Crystal	Theory	Calculated monolayer E_g,dir − E_g [eV]	Single-layer E_vac − E_VBM (E_vac − E_F for a metal) [eV]	Vacuum-level shift from one side of a freestanding layer to the other [eV]	Calculated band gap increase from bulk to freestanding monolayer [eV]	Areal magnetization of an isolated monolayer [μB per nm²]
2H-gallium monosulfide	r2SCAN+rVV10	0.45	6.49	0.00	0.89	0